PBEsol+DMFT gives NbAu2 (space group No. 71) a largest long-lived d-shell local moment in the paramagnetic state of 0.151 μ_B, a max. d-shell μ_inst of 1.770 μ_B and a mass enhancement m*/m of 1.130.